First-principles data

[DD-PBE0] an interstitial N2 molecule in amorphous In-Zn oxide (In:Zn = 1:3), at a site beside a void where it rests at charge 0 as an N2 molecule, with N bonded to In at 2.47 Å, and N bonded to Zn at 2.18 Å, Fermi level at the conduction band minimum, against N2 gas (remark: a learned potential made the glass; not checked against measurements; without dispersion; one site in one model; includes a lasting rearrangement of the glass): E^f (q = 0) = 1.86 eV